DFT results

formula, symmetry, system, method, result, lab value
hexagonal Lu, "P6₃/mmc, No. 194", -, PBE, mean density of states in a window of roughly ±0.2 eV centred on E_F 1.737 states/eV per atom; average Fermi velocity 2.886 10⁵ m/s, -
tetragonal Ca₂NSbSr, "P4/mmm, No. 123", -, PET-OMAD-S (machine-learned potential), average volume per atom 24 Å^3/atom, -
trigonal C₂Hf₂NZr, "P-3m1, No. 164", -, PBEsol, average volume per atom 12 Å^3/atom, -
Ca2Ge, Fm-3m, -, PBEsol, modulus of rigidity (Hill average) 24.86 GPa; isotropic Young's modulus in the Voigt–Reuss–Hill (VRH) scheme 61.07 GPa; elastic tensor component C11 83.11 GPa; elastic tensor component C12 14.66 GPa; elastic tensor component C44 20.02 GPa, -
Sc2Ge, P63/mmc, -, PBEsol, ρ_0λ within the basal plane 18.97 10⁻¹⁶ Ω m²; ρ × λ parallel to the c axis 5.579 10⁻¹⁶ Ω m²; VRH Poisson's ratio 0.302; isotropic aggregate V_P 5.439 km s⁻¹; S-wave velocity of the polycrystalline material 2.899 km s⁻¹; Debye temperature Θ_D from the average sound velocity 361.6 K, -
fluorite-type CoSi₂, -, "uniaxially strained by -3% along [001], zero transverse strain", RPBE, "ρ_0λ within the basal plane 9.039 10⁻¹⁶ Ω m²; ρ × λ parallel to the c axis 9.689 10⁻¹⁶ Ω m²; energy relative to the unstrained structure 9.253 meV/atom; σ (uniaxial, tension positive) -7.777 GPa", -
fluorite-type H₂Lu, "Fm-3m, No. 225", "biaxial ε_∥ = +1.5%, (001) plane", PBEsol, D_calc 9.488 g/cm3; nearest-neighbor distance averaged over all atoms 2.159 angstrom; shortest center-to-vertex distance in the H coordination polyhedron 2.159 angstrom; largest H–ligand distance in the first coordination shell 2.159 angstrom; strain component in the direction normal to (001) -1.323 %, "unstrained H2Lu (fluorite, Fm-3m): density = 9.22 g/cm³"
chalcopyrite As₂CdSn, "I-42d, No. 122", -, TASK, calculated energy gap 0.4 eV, band gap = 0.26 eV (chalcopyrite)